- Pt₉Ti₂Mg (P4/mmm): HISS cell volume per atom 14.8 Å³ per atom
- InGa4N5 (Cm), at 1.5 GPa: r²SCAN maximum first-shell bond length around gallium 1.967 Å, ΔV/V_0 -0.807 %